1. cubic lead zirconium oxide [Pm3̄m, #221]: DFT (r2SCAN) formation energy -2.65 eV/atom
2. tetragonal LiBH₄ (lithium tetrahydroborate) [P4₂/nmc, #137]: DFT-PBE net magnetic moment 0.00 μB/atom
3. monoclinic Li1 Nb1 O5 Si1 [Cc, #9]: DFT (r2SCAN) formation energy -2.87 eV/atom
4. tetragonal O6 W2 Zn1 [P4₂/mnm, #136]: DFT (r2SCAN) net magnetic moment 0.00 μB/atom
5. rhombohedral Bi2 Ca1 S2 Te2 [R3̄m, #166]: HSE06 with spin-orbit coupling calculated band gap 0.11 eV
6. HgBeF4 [Fddd]: hybrid DFT (HSE06) calculated band gap 5.16 eV
7. chalcopyrite AgAlS2 [I-42d]: DFT (r2SCAN) density 3.89 g/cm³, energy above competing phases -83 meV/atom, cohesive energy 4.01 eV/atom; vs observed: density = 3.94 g/cm³ (chalcopyrite)
8. tetragonal ordered CdTe₀.₅Se₀.₅ [I4̄2d, #122]: DFT (r2SCAN) calculated band gap 1.02 eV
9. rhombohedral Br2 Cu1 Li1 [R3̄m, #166]: HSE06+D3 calculated band gap 4.11 eV
10. monoclinic NaOH·H₂O [P2₁, #4]: HSE06+D3 calculated least direct gap 6.23 eV, density 1.94 g/cm³, energy above competing phases 19 meV/atom; vs observed: NaOH(H2O)1 (orthorhombic, Pbca): density = 1.72 g/cm³
11. tetragonal Sb1 Sc1 Th1 [I4/mmm, #139]: DFT (r2SCAN) density 8.03 g/cm³, energy above competing phases -5 meV/atom, cohesive energy 4.99 eV/atom, states at Fermi level 0.79 per eV per atom
12. ZnMn2O3 [P-4m2], transition: Néel: r²SCAN fit to orders, Monte Carlo Néel temperature by the fit to orders 275 K